Calculated properties

Q: What does DFT (PBEsol) give for a neutral As vacancy (site 1 of 8) in ordered In$_{0.25}$Al$_{0.75}$BAs$_2$ (Cm, #8) (48 atoms/cell)?
A: The density of states within about 0.4 eV of the Fermi energy is 0.126 states/eV per atom.

Q: What does DFT (PBEsol) give for L12 AlFe$_3$?
A: The density of states within about 0.4 eV of the Fermi energy is 0.726 states/eV per atom, the spin polarization P close to the Fermi level is -21.42 %, the G$_{Hill}$ is 56.24 GPa, the polycrystalline Young's modulus (Hill) is 152.8 GPa, the elastic constant C$_{11}$ is 193.5 GPa and the elastic constant C$_{12}$ is 173.2 GPa.
Measurements on AlFe3 (Fm-3m) find a Young's modulus of 141 GPa.

Q: What does HSE06 hybrid DFT give for a neutral C vacancy in Zr$_3$C$_2$S (P6$_3$/mmc, #194) (48 atoms/cell)?
A: The density of states within about 0.4 eV of the Fermi energy is 0.227 states/eV per atom.

Task: estimate the r2SCAN+SOC result for In$_2$Zr$_4$N (I4$_1$/amd, #141).
Answer: density of states within about 0.4 eV of the Fermi energy 0.575 states/eV per atom

Task: estimate the HISS result for Y5Ni2As (Fmmm).
Answer: density of states within about 0.4 eV of the Fermi energy 0.610 states/eV per atom

Q: What does DFT (PBEsol) give for As incorporated on the Al sublattice (site 2 of 2) in D022 Al$_3$Ta (I4/mmm, #139) (1 out of 27)?
A: The density of states within about 0.4 eV of the Fermi energy is 0.268 states/eV per atom.

Task: estimate the MVS result for Ag incorporated on the Ti sublattice in B1 TiC (1 out of 16).
Answer: density of states within about 0.4 eV of the Fermi energy 0.181 states/eV per atom

Task: estimate the HSE06 hybrid DFT result for Bi incorporated on the Ti sublattice in C54 TiSi$_2$ (1 out of 12).
Answer: density of states within about 0.4 eV of the Fermi energy 0.295 states/eV per atom